Simulation summary

We ran HSE06@PBE on phenacite-type trigermanium tetranitride ((0001)-plane biaxial strain: +2.4%) and found that its calculated VBM–CBM gap is 2.8 eV.
We ran HSE06 on a sheet of Sb4Se3Te3 and found that its calculated VBM–CBM gap is 1.0 eV.
We ran r²SCAN on gold thallium telluride (AuTlTe2) (I-4m2) (-2.25% equibiaxial strain in (001), other strain components zero) and found that its calculated VBM–CBM gap is 0.0 eV.
We ran GGA-PBE on In4Al3P7 (R3m) (on the lattice of In4Ga3P7) and found that its calculated VBM–CBM gap is 1.2 eV.